Simulation summary

| compound | symmetry | case | theory | remark | result |
|---|---|---|---|---|---|
| Zn2HgSe2Te | P3m1 | Fe replacing Zn (next to 4 Se), on 1 of 8 sublattice sites | r2SCAN+rVV10 | doubtful: the run may have ended in a false, metastable or unconverged electronic or spin state | total magnetization of the cell 4.041 μ_B |
| Sr2As | I4/mmm | Ge substituting for As, 1 in 10 | r2SCAN+D3(BJ)-ATM | - | total magnetization of the cell 1 μ_B; largest on-site spin moment 0.060 μ_B |
| MnB2GeO6 | R-3 | Si replacing B, on 1 of 8 sublattice sites | r2SCAN | - | total magnetization of the cell 19 μ_B; largest on-site spin moment 4.353 μ_B |
| Zn5Se4Te | Cm | Fe replacing Zn (next to 3 Se and 1 Te), on 1 of 15 sublattice sites | r2SCAN+rVV10 | - | total magnetization of the cell 4 μ_B; largest on-site spin moment 3.409 μ_B |
| SnCaO3 | R-3 | Ti replacing Ca, on 1 of 8 sublattice sites | MS-B86bl | - | total magnetization of the cell 1.926 μ_B; largest on-site spin moment 1.527 μ_B |
| ilmenite-type TiMgO3 | - | In replacing Ti, on 1 of 8 sublattice sites | r2SCAN | - | total magnetization of the cell 1 μ_B; largest on-site spin moment 0.163 μ_B |
| CuSiO3 | Pmma | Nb replacing Si, on 1 of 8 sublattice sites | r2SCAN+rVV10 | not the ground state | total magnetization of the cell 7 μ_B; largest on-site spin moment 0.684 μ_B |
| CdMg3Te4 | P-4m2 | Sb replacing Te (next to 2 Cd and 2 Mg), on 1 of 16 sublattice sites | PBEsol | doubtful | total magnetization of the cell 0.333 μ_B; largest on-site spin moment 0.099 μ_B |
| LuSb2O4Cl | P4/mmm | N substituting for O, 1 in 16 | HSE06 | doubtful | total magnetization of the cell 0.250 μ_B; largest on-site spin moment 0.072 μ_B |
| SnGe2SiSe8 | P2 | In replacing Ge (site 2 of 2), on 1 of 8 sublattice sites | DD-r2SCANH | - | total magnetization of the cell 1 μ_B; largest on-site spin moment 0.085 μ_B |
| K2LiBO3 | C2 | neutral K vacancy (14-fold site), 28-atom cell | r2SCAN+D3(BJ) | - | total magnetization of the cell 1 μ_B; largest on-site spin moment 0.129 μ_B |
| TlLiCl4 | C2/m | neutral Cl monovacancy (next to 2 Li and 1 Tl), periodic cell with 36 atoms | rVV10 | doubtful | total magnetization of the cell 0.500 μ_B; largest on-site spin moment 0.119 μ_B |
| Ga2CuAuO4 | P-6m2 | Ni replacing Cu, on 1 of 4 sublattice sites | r2SCAN | - | total magnetization of the cell 1 μ_B; largest on-site spin moment 0.703 μ_B |
| Ag2TeI4 | I4/m | As replacing Te, on 1 of 4 sublattice sites | r2SCAN | - | total magnetization of the cell 0.997 μ_B; largest on-site spin moment 0.409 μ_B |
| orthorhombic InS | - | Pd replacing In, on 1 of 16 sublattice sites | v2-sregTM | - | total magnetization of the cell 1.038 μ_B; largest on-site spin moment 0.418 μ_B |
| ZnSiO3 | R3m | N substituting for O (site 1 of 3), 4.76% N | r2SCAN | - | total magnetization of the cell 1 μ_B; largest on-site spin moment 0.560 μ_B |
| AlScYN3 | P3m1 | neutral Sc monovacancy (site 1 of 2), periodic cell with 48 atoms | PBEsol | doubtful: the moment doesn't fit the electron count, so bands are partly filled on this k-mesh | total magnetization of the cell 1.504 μ_B; largest on-site spin moment 0.200 μ_B |
| FeLa2LiO6 | R-3 | Cu replacing Fe, on 1 of 4 sublattice sites | r2SCAN+rVV10 | not the ground state | total magnetization of the cell 9 μ_B; largest on-site spin moment 2.445 μ_B |
| wurtzite-derived BeSiN2 | - | Co replacing Si, on 1 of 8 sublattice sites | LDA | - | total magnetization of the cell 0.997 μ_B; largest on-site spin moment 0.691 μ_B |
| Zn3Cd5S6Te2 | R3m | Sb replacing Cd (site 5 of 5), on 1 of 15 sublattice sites | LDA | doubtful: the moment doesn't fit the electron count, so bands are partly filled on this k-mesh | total magnetization of the cell 0.526 μ_B; largest on-site spin moment 0.306 μ_B |
| Zn2Cl3Br | Pmm2 | S replacing Cl (site 3 of 3), on 1 of 12 sublattice sites | HLE17 | - | total magnetization of the cell 1.006 μ_B; largest on-site spin moment 0.598 μ_B |
| V2NbTaO6 | R3 | Mo replacing vanadium (site 1 of 2), on 1 of 8 sublattice sites | HISS | - | total magnetization of the cell 15 μ_B; largest on-site spin moment 2.335 μ_B |
| GeS2 | Fdd2 | vanadium replacing Ge (site 1 of 2), on 1 of 12 sublattice sites | r2SCAN | doubtful: it relaxed to a cell whose proportions differ from the given one's by over 8% | total magnetization of the cell 1 μ_B; largest on-site spin moment 0.941 μ_B |
| Ni7Cr | P-6m2 | Co replacing Ni (site 3 of 3), on 1 of 21 sublattice sites | PBEsol | doubtful | total magnetization of the cell 8.142 μ_B |
| ε-InSe | P-6m2 | Sn substituting for Se (site 1 of 2), 1 in 16 | optB88-vdW | doubtful: the moment doesn't fit the electron count, so bands are partly filled on this k-mesh | total magnetization of the cell 1.74 μ_B; largest on-site spin moment 0.353 μ_B |
| UNaO4 | R-3m | neutral O monovacancy (4-fold site), periodic cell with 24 atoms | HSE06 | - | total magnetization of the cell 2 μ_B; largest on-site spin moment 0.436 μ_B |
| NbAlSr2O6 | I4/m | neutral Al monovacancy, periodic cell with 40 atoms | HSE06 | doubtful | total magnetization of the cell 3 μ_B |
| titanite-type CaGe2O5 | C2/c | K substituting for Ca, 1 in 4 | PBEsol+SOC | - | total magnetization of the cell 1 μ_B; largest on-site spin moment 0.556 μ_B; maximum absolute m_orb over all atomic sites 0.002 μ_B |
| Na2KCsTe2 | C2/m | Pb replacing Na, on 1 of 8 sublattice sites | N12 | - | total magnetization of the cell 0.925 μ_B; largest on-site spin moment 0.235 μ_B |
| TiFe2O5 | C2/c | Mn replacing Fe, on 1 of 8 sublattice sites | r2SCAN+rVV10 | - | total magnetization of the cell 1 μ_B; largest on-site spin moment 3.864 μ_B |
| Al3InN4 | Amm2 | neutral Al monovacancy (site 1 of 2), periodic cell with 32 atoms | LDA | doubtful: the moment doesn't fit the electron count, so bands are partly filled on this k-mesh | total magnetization of the cell 1.852 μ_B; largest on-site spin moment 0.381 μ_B |
| Ga2Al2P3As | Cmm2 | neutral Al-on-As antisite, 32-atom cell | r2SCAN | - | total magnetization of the cell 2 μ_B; largest on-site spin moment 0.291 μ_B |